Computed values

## α-Al2O3 (space group R-3c), Ga on Al's site next to La on Al's site, charge -2, atom: Al with 6 O at 1.86 to 1.96 Å, 2.9 Å from the defect
DFT (r2SCAN) results
QTAIM atomic charge of Al in the ground state: 2.52 e
Bader charge difference Δq of Al (defective minus pristine crystal): 0.00 e